Calculated properties

Crystal	System	Functional	Remark	net Nb growth per cycle at 400 °C [atoms/nm²]	net Si growth per cycle at 400 °C [atoms/nm²]
thermally activated (plasma-free) ALD of NbSi2 on NbSi2(10-12) with Si termination, exposures in the order NbF5, SiH4, H2	doses: 10 Pa for 2 s then 100 Pa for 10 s then 100 Pa for 10 s, with 5 s purges	a mean-field microkinetic model on optB88-vdW//rev-vdW-DF2 (worse than guessing on published processes)	this model missed its lab check; saturation is unsure, as dense layers rebuild the surface; self-limited growth; the amount may depend on the film's assumed reach	13	26